Computed values

When YAgGa2Al2 (P-3m1) is calculated with r²SCAN, the quadrupole coupling size (Ga) is 31.5 MHz, the highest NQR line (Ga) is 15.8 MHz, the field gradient Vzz (Al) is 1.81 ×10²¹ V/m², the field gradient's asymmetry (Al) is 0.00, the quadrupole coupling size (Al) is 6.42 MHz and the highest NQR line (Al) is 1.93 MHz.

We ran r²SCAN on SrLa2Zn9 (R-3m) and found that its colour CIELAB (L*) is 84, its colour CIELAB (a*) is -1, its colour CIELAB (b*) is 0.00 and its colour CIELAB (C*) is 1.

We ran r²SCAN on IrBa2O5 (Pnma) and found that its distance to the next valence band of its spin is 0.00 eV.

When Ce3PbCs3Te8 (R-3m) is calculated with HSE06, the computed band gap is 0.00 eV.